Calculated properties

crystal	symmetry	method	mean electron mass [m_e]
CaSnZr2O6	Pmm2	DFT-LDA	0.65